DFT results

Compound  Symmetry  Theory  Computed VBM–CBM gap [eV]
Sr2ZrTiO6  P4/mmm  HSE06  3.3